Simulation summary

MoNiIrSi2 [Pnma] by the learned potential PET-OMATPES, at its own relaxed structure and not DFT's → volume V after geometry optimisation with a machine-learned force field 13.43 Å³ per atom, ML-potential energy of formation for structures optimised with the same potential -0.340 eV atom⁻¹, MLIP energy above competing phases (MLIP-relaxed structures) 243 meV atom⁻¹
TaCo3CuAs4 [Pm] by r²SCAN+rVV10 → ΔHf -0.11 eV atom⁻¹
Ag2ZnRuO4 [C2/m] by r²SCAN (remark: the magnetic order is undecided) → total magnetic moment per atom 0.00 Bohr magnetons per atom
YIn4N5 [P6_3mc] by r²SCAN → cell volume per atom 15.6 Å³ per atom
MgPdInSb3 [P3m1] by r²SCAN+rVV10 → mass density 6.32 g/cm³, decomposition energy (negative if stable) 23 meV atom⁻¹, energy of cohesion 3.25 eV atom⁻¹, DOS(EF) 0.26 per eV per atom
Zr2FeZn [Fm-3m], double counting: fixed, bands: pbesol, kelvin: 600 by PBEsol+DMFT at 600 K with a fixed double counting → DMFT magnetic-ion character of the band-edge states (lesser of the two edge values, 0 if there is no gap or a broad band defines it) 0.00 %
GeMoO5 [P2_1/c] by r²SCAN+rVV10 → ΔHf -1.95 eV atom⁻¹
RaAu2SnS4 [Pban] by r²SCAN → incompressibility 27 GPa
Ba2CrRuO6 [R-3m] by r²SCAN → calculated smallest direct gap 0.76 eV
Fe3V2O8 [P-1] by r²SCAN+U → total magnetic moment per atom 0.23 Bohr magnetons per atom
Mg2V3S5 [P-3m1] by r²SCAN → cell volume per atom 16.6 Å³ per atom
ZrTi2Nb [P6/mmm] by r²SCAN → modulus of rigidity 33 GPa, Young's modulus (Y) 89 GPa
Mn2Te2Se [P-3m1] by r²SCAN+rVV10 → cell volume per atom 23.6 Å³ per atom
GeSe (germanium monoselenide) [R-3m] by r²SCAN+rVV10 → mass density 5.30 g/cm³, energy of cohesion 3.62 eV atom⁻¹ [expt.: GeSe (Pnma): cohesive energy = 642 kJ/mol (heats of formation); GeSe (orthorhombic, Pnma): density = 5.529 g/cm³]
Na2FeIrO6 [P21/c] by r²SCAN+U → modulus of rigidity 55 GPa, Young's modulus (Y) 139 GPa
Nb6Mn6ZnGaSi4 [C2/m] by r²SCAN+DMFT at 600 K with a fixed double counting, paramagnetic → calculated paramagnetic-phase band gap from dynamical mean-field theory 0.0 eV, maximum root-mean-square z component of the instantaneous local moment in DMFT 2.18 μ_B, largest screened local moment along one axis from paramagnetic DMFT 0.88 μ_B